DFT results

## a-Al₀.₆Si₀.₄O₁.₂₄N₀.₃₁ gate dielectric on GaN
r²SCAN results
remark: a learned potential made the glass
gate dielectric density: 2.579 g/cm^3
insulator's high-frequency relative permittivity ε_∞: 2.628

## cubic ScAl₃(110)/tetragonal CuInS₂(110) interface
r²SCAN+rVV10 results
remark: this method failed a lab check: work of separation
work of separation (WoS): 1.86 J/m2

## crystalline W₃HfN₄ on a-Al₂O₃
r²SCAN results
remark: a learned potential made the glass
metal work function after separation from the dielectric: 4.548 eV
unrelaxed work of separation: 1.436 J/m2

## tetragonal YSi₂(001)/cubic CdS(110) interface
r²SCAN+rVV10 results
remark: this method failed a lab check: work of separation
work of separation (WoS): 0.74 J/m2

## Fe₃Bi on a-Al₂O₃
r²SCAN with HSE06 band edges results
remark: a learned potential made the glass; doubtful
p-SBH: 3.95 eV

## Pmmn CuTe(001) on Pnma Sb2Se3(101)
r²SCAN+rVV10 results
d_min (film–substrate): 3.56 Å
dipole potential step across the interface: -0.12 eV

## cubic GaSb(100)/rhombohedral CaGa₂As₂(112̄0) interface
r²SCAN+rVV10 results
work of separation (WoS): 0.92 J/m2
d_min (film–substrate): 2.41 Å
dipole potential step across the interface: 0.57 eV

## orthorhombic Zr₃AlN(001)/orthorhombic ScGe₂(021) interface
r²SCAN+rVV10 results
work of separation (WoS): 2.70 J/m2
d_min (film–substrate): 2.49 Å
contact potential difference: -0.74 eV